crystal  space group  system  theory  result
AlSiTe  R-3m  (0001) surface  HSE06, as a correction to r2SCAN+rVV10  IP (HSE06, most stable facet) 4.83 eV; electron affinity (EA) from the HSE06 hybrid functional 3.33 eV
PtBa$_2$K  P-3m1  -  r2SCAN+rVV10  mass per unit volume 4.10 g/cm^3; energy above the convex hull of competing phases 8 meV per atom; E$_{coh}$ 3.35 eV per atom; D(E$_F$) 0.58 per eV per atom
Ta$_4$Sr$_5$O$_{15}$  P-3c1  -  DFT-r2SCAN  net magnetization 0.0 μB per atom
(120) dittmarite-type KMnPO$_4$·H$_2$O surface  -  -  r2SCAN+U+rVV10  surface energy per unit area 0.6 J/m^2